Formula & Space group & Method & Remark & Energy of mixing from Ba2MgS2Br2 and Sr2MgS2Br2 in the I4/mmm structure [meV/atom] \\
\hline
BaSr3Mg2S4Br4 & Amm2, no. 38 & r²SCAN & doubtful: the cell and its end members may not have kept one structure & 2.206 \\